Simulation summary

Formula, Space group, Functional, Result
LiCrS2, I41/amd, "r2SCAN+rVV10, averaged at 300 K", mean hole mass 0.90 mₑ
Cs2YSe6, R-3, r2SCAN+rVV10, density 4.84 g/cm³; cohesive energy 3.53 eV/atom; states at Fermi level 0.52 per eV per atom
HfZrC2, P4/mmm, DFT (r2SCAN), volume 12.8 Å³ per atom
skutterudite SrRu4Sb12, -, "a learned potential, quasi-harmonic to first order, on a structure that the potential relaxed and DFT didn't", mean linear thermal expansion at 300 K by a learned potential 8.7 10⁻⁶/K; mean linear thermal expansion from 300 to 1000 K by a learned potential 9.0 10⁻⁶/K; mean Grüneisen parameter at 300 K by a learned potential 1.60; thermal pressure coefficient at 300 K by a learned potential 2.70 MPa/K; thermal expansion along a at 300 K by a learned potential 8.7 10⁻⁶/K; thermal expansion along b at 300 K by a learned potential 8.7 10⁻⁶/K